Simulation summary

HISS+SOC gives As2 Fr4 Zn1 (R-3m, no. 166) (on the lattice of Fr4ZnP2) a lowest optical-branch frequency at the BZ center (negative for an imaginary mode) of 22.20 1/cm.
optB86b-vdW predicts that As4 B2 Ga3 N1 (R3m, no. 160) has a density of states N(E) averaged over approximately EF ± 0.2 eV of 0.068 states/eV per atom.
LDA predicts that Au1 Sr4 Zn1 (P4/mmm, no. 123) has a density of states N(E) averaged over approximately EF ± 0.2 eV of 1.273 states/eV per atom.
optPBE-vdW predicts that O1-NiO2 (P-3m1, no. 164) (+1.5% uniaxial strain along [1-100], other dimensions held) has a calculated smallest direct gap of 0.981 eV.
GGA-PBEsol predicts that Al5 Ir1 La1 (P4/mmm, no. 123) has a cell volume per atom of 19 Å³/atom.
AM05 gives NbTa3CN3 (P3m1) a cell volume per atom of 11 Å³/atom.
PET-OMAD-S (machine-learned potential) predicts that BaSr2Tl3S3Cl3 (Cm) (-1% biaxial strain in the (001) plane) has a cell volume per atom of 31 Å³/atom.
HSE predicts that CuBiO2 (C2/m) has a cell volume per atom of 18 Å³/atom.